First-principles data

Ag<sub>2</sub>Co<sub>3</sub>Ru<sub>3</sub> (P3m1, No. 156)
functional: LDA
remark: not the ground state; doubtful: it includes the strain energy of another functional's geometry
ΔE<sub>f</sub>: 0.31 eV/atom